Computed values

## K17Pb2 (C2/m)
r2SCAN results
density: 1.35 g/cm³
energy above competing phases: 22 meV/atom
cohesive energy: 1.11 eV/atom
states at Fermi level: 0.58 per eV per atom